Computed values

| Crystal | Symmetry | Case | Functional | Remark | Result | observed |
|---|---|---|---|---|---|---|
| W4YO12 | I4/mmm | neutral Y interstitial (Y_i), 34-atom cell, μ_i = μ_i(pure element) | DFT-HSE06 | doubtful: it includes the strain energy of another functional's geometry | formation energy -3.33 eV | - |
| Hf6GaSb2 | P-62m | (10-10) surface, 6.5 Å film | DFT-r2SCAN | - | surface formation energy 1.70 J/m2 | - |
| InAg2Ce | Fm-3m | - | MVS | - | mean density of states in a window of roughly ±0.4 eV centred on E_F 0.689 states/eV per atom; spin polarisation near the Fermi level 43.09 %; maximum spin magnetic moment on a single atom 1.034 Bohr magnetons | ordered moment 0.97 μB (L21 type (Heusler), for Ce, 2.2 K, neutron diffraction) |
| pyrite-type SiN2 | - | Cd atom occupying a Si lattice site (Cd_Si), 1 in every 16 substituted | DFT (LDA) | - | total spin magnetic moment of the cell 1.907 Bohr magnetons; maximum spin magnetic moment on a single atom 0.235 Bohr magnetons | - |
| Zn5CdSeTe5 | P3m1 | I atom occupying a Se lattice site (I_Se), 1 in every 4 substituted | DFT-HSE06 | doubtful: it includes the strain energy of another functional's geometry | substitution energy 1.93 eV | - |
| In4CuAg3Te8 | P-4 | Zn atom occupying an In lattice site (Zn_In) (site 2 of 3), 1 in every 8 substituted | DFT-r2SCAN | - | a 6.372 angstrom; c 12.82 angstrom; ⟨d_NN⟩ (dopant site, 4-fold coordination) 2.661 angstrom; volumetric strain based on volume per atom -1.789 % | - |
| RhFe2Cr(100) surface | I4/mmm | 3.6 Å thick film | DFT-HSE06 | doubtful | vacuum work function 4.39 eV | - |
| delafossite CuLaO2 | R-3m | W atom occupying a Cu lattice site (W_Cu), 1 in every 8 substituted | r2SCAN+rVV10 | - | total spin magnetic moment of the cell 1 Bohr magnetons | - |